Simulation summary

1. reaction Ru(C2H5)Cp(CO)2* → Ru(cyclo[CCHCHCHCH])(C2H5)(CO)2* + H* on Ru(10-15) precovered with 1.8 (Cp) per nm², simulation cell of 1.69 nm² in the surface plane: optB88-vdW//rev-vdW-DF2 (remark: the same calculation in rev-vdW-DF2 missed its lab check on clean surfaces' barriers; it binds differently on the clean surface) energy of the transition state less that on the clean surface, both relative to the gas 0.17 eV
2. the reaction Ir(EtCp)(chd)* → Ir(cyclo[C(CHCH3)CHCHCHCH])(chd)* + H* on Ir(211) precovered with 7.7 NH per nm², 1.82 nm² cell, chd: 1,3-cyclohexadiene: r2SCAN+rVV10//rev-vdW-DF2 (remark: the same calculation in rev-vdW-DF2 missed its lab check on clean surfaces' barriers; it binds differently on the clean surface; the clean surface's value is doubtful) energy of the transition state less that on the clean surface, both relative to the gas 3.77 eV